DFT results

orthorhombic InEu3P3 (Pnma, no. 62) / r²SCAN+rVV10 / μ0M: 1.38 T / spin polarization at the Fermi level: 90 %
triclinic RaSi7P10 (P1, no. 1) / DFT (r2SCAN) / formation energy relative to the convex hull: 0.0 meV per atom / atomisation energy per atom: 4.14 eV per atom / density ρ: 3.23 g/cc / formation energy per atom including spin-orbit coupling: -0.362 eV per atom
LaNi3AuGa (P2/m) / DFT (r2SCAN) / density of states at the Fermi level with spin-orbit coupling: 0.62 per eV per atom
orthorhombic Fe11CrLa (Imm2, no. 44) / DFT (r2SCAN) / ħω_p: 2.75 eV / square root of the mean-square Fermi velocity: 2.53 ×10⁵ m/s / ρ0λ product: 22.2 ×10⁻¹⁶ Ω m² / smallest intraband plasma frequency: 2.60 eV / ωp,max: 2.99 eV / electrical resistivity times electron mean free path (ρ·λ) for transport along the best axis: 20.2 ×10⁻¹⁶ Ω m²
monoclinic CuTb2B8O16 (P21/c, no. 14) / hybrid DFT (HSE06) (remark: 4f levels left out) / calculated band gap: 4.58 eV
tetragonal AlHf2Ge4 (P-4m2, no. 115) / DFT (r2SCAN) / partial DOS of Hf 5d states at EF per eV and Hf atom: 0.35 / partial DOS of Al 3p states at EF per eV and Al atom: 0.089 / partial DOS of Ge 4s states at EF per eV and Ge atom: 0.018 / partial DOS of Ge 4p states at EF per eV and Ge atom: 0.24
hexagonal MoHfP (P-62m, no. 189) / DFT (r2SCAN) / reflectivity (450 nm): 52 % / reflectivity (550 nm): 52 % / reflectivity (633 nm): 49 % / reflectivity (650 nm): 49 %
orthorhombic RhMgSc2 (Immm, no. 71) / DFT (r2SCAN) / colour parameter L*: 76 / CIELAB red-green coordinate a*: 3 / colour coordinate b*: 5 / CIELAB chroma: 6